DFT results

Al1 As5 Ga4 (space group R3m), Cd-for-Ga substitution (site 4 of 4), substitution level 1/16
functional: PET-OMat-S (machine-learned potential)
energy of substitution: 0.90 eV

Pt1 Si1 Zr1 (space group Pnma), Cu-for-Pt substitution, substitution level 1/8
functional: DFT-PBE
energy of substitution: 1.59 eV

Hf1 Te4 Ti1 (space group P-3m1), Ta-for-Hf substitution, substitution level 1/4
functional: r2SCAN+rVV10
energy of substitution: 1.80 eV

Ni1 Pd2 Pt1 Si2 (space group P-4m2), Au-for-Pt substitution, substitution level 1/4
functional: DFT-PBEsol
energy of substitution: 1.35 eV

Mg1 Ni1 (space group Pm-3m), Pt-for-Ni substitution, substitution level 1/16
functional: DFT-PBEsol
energy of substitution: -1.45 eV

Ga1 In3 N4 (space group P3m1), O-for-N substitution (site 4 of 4), substitution level 1/16
functional: DFT-PBEsol
energy of substitution: -2.23 eV

Ge3 Si1 (space group P3m1), As-for-Si substitution (site 2 of 2), substitution level 1/8
functional: DFT (LDA)
remark: doubtful: it includes the strain energy of another functional's geometry
energy of substitution: 0.33 eV

Ga5 In1 P6 (space group P3m1), Cd-for-Ga substitution (site 3 of 5), substitution level 1/15
functional: DFT-PBEsol
energy of substitution: 1.25 eV

S2 Se1 Sn2 Te1 (space group P3m1), Sb-for-Te substitution, biaxially strained by -2% in the ordered crystal's own (0001) plane, 1 out of 4
functional: DFT (LDA)
energy of substitution: 0.23 eV

Ge2 Sn1 (space group P-3m1), Bi-for-Sn substitution, substitution level 1/8
functional: DFT-PBE
energy of substitution: 0.50 eV

Ca1 Li1 P1 (space group P31m), Mg-for-Li substitution, substitution level 1/9
functional: AM05
remark: doubtful: it includes the strain energy of another functional's geometry
energy of substitution: 1.25 eV

Eu1 Se4 Y2 (space group I-42d), Sr-for-Y substitution, substitution level 1/8
functional: DFT-PBE
energy of substitution: 0.04 eV

C1 Si1 Sn2 (space group P-4m2), Bi-for-Sn substitution, substitution level 1/16
functional: DFT (LDA)
energy of substitution: 1.28 eV

Rh2 Si2 Y1 (space group I4/mmm), Au-for-Rh substitution, substitution level 1/10
functional: DFT (r2SCAN)
energy of substitution: 1.90 eV

Ge7 Si5 (space group P1), Bi-for-Ge substitution (next to 3 Ge and 1 Si), substitution level 1/21
functional: PBE+rVV10L
remark: doubtful: it includes the strain energy of another functional's geometry
energy of substitution: 1.39 eV

Bi2 Sb1 Sc1 Te6, Cd-for-Bi substitution (site 2 of 2) in a sheet, substitution level 1/4
functional: DFT-PBEsol
energy of substitution: 0.45 eV